r2SCAN run on Au2SY6 (P21/c) finished: volume = 27.2 Å^3/atom
r2SCAN+rVV10 run on Sb4Se7Sn (P-3m1) finished: stiffness matrix element C11 = 90.4 GPa, stiffness matrix element C12 = 26.3 GPa, stiffness matrix element C13 = 21.6 GPa, stiffness matrix element C33 = 40.9 GPa, stiffness matrix element C44 = 22.4 GPa, stiffness matrix element C14 = 10.7 GPa
r2SCAN run on CuAlHfS4 (Imma) finished: formation energy per atom = -1.29 eV atom⁻¹
r2SCAN run on HfNb3V8 (P3m1) finished: total DOS at the Fermi energy calculated with SOC = 1.24 per eV per atom, cohesive energy including spin-orbit coupling = 5.22 eV atom⁻¹
r2SCAN+U run on Cr2IO4P (P21/c) finished: pressure coefficient of the band gap dE_g/dP = -16.9 meV/GPa, calculated volumetric deformation potential of the energy gap = 1.40 eV, calculated direct-gap volume deformation potential aV = 1.29 eV, slope of ln(magnetic moment) vs. ln(volume) = 0.11, K = 83.0 GPa
r2SCAN+rVV10 run on C2H4N8O6 (P-1) finished: electron DOS effective mass = 13 m₀, effective density of states at the conduction band edge at 300 K = 1.2e+21 per cm³, splitting between the lowest and second-lowest conduction bands = 0.04 eV, effective mass (holes) = 12 m₀, hole DOS mass mdh = 12 m₀, effective valence band density of states (300 K) = 1.1e+21 per cm³
r2SCAN run on AlPt2Sc (Fm-3m) finished: Fermi-level density of states = 0.42 per eV per atom
r2SCAN run on F11SrZr2 (Ibam) finished: main component Vzz of the EFG tensor at Sr = 2.68 ×10²¹ V/m², Sr quadrupolar asymmetry parameter ηQ = 0.03, magnitude of the Sr quadrupole coupling constant = 19.8 MHz, maximum strontium nuclear quadrupole resonance (NQR) frequency = 3.29 MHz, main component Vzz of the EFG tensor at Zr = 8.79 ×10²¹ V/m², Zr quadrupolar asymmetry parameter ηQ = 0.92
r2SCAN run on CoIrLaP2 (I-4m2) finished: ρλ along the worst axis = 21.6 ×10⁻¹⁶ Ω m²
r2SCAN run on As2Pd (Pa-3) finished: mean Pd Bader volume = 17.0 Å3, mean As Bader volume = 18.9 Å3
HSE06 run on Nb4Te8Zn (F-43m) finished: magnitude of the largest Nb magnetic moment within atomic spheres = 0.91 μ_B
r2SCAN+rVV10 shifted to the HSE06 gap run on AsCsKP2 (Fmmm) finished: refractive index extrapolated to infinite wavelength = 2.64, electronic contribution to the dielectric constant = 6.95, index of refraction at 589 nm = 2.75, long-wavelength birefringence = 0.741, optical birefringence at 589 nm = 1.695, optical absorption edge at 1 μm⁻¹ (direct transitions only) = 1.61 eV